{"compound": "Ti7NbMo2Ni2", "space_group": "#107", "method": "HSEsol", "computed electronic band gap [eV]": 0.00}
{"compound": "NbPt", "space_group": "#51", "method": "PBEsol+DMFT", "highest long-lived on-site d-electron moment in the paramagnetic (PM) phase [μB]": 0.172, "highest instantaneous on-site magnetic moment of the d electrons [μB]": 1.742, "quasiparticle mass renormalisation": 1.124}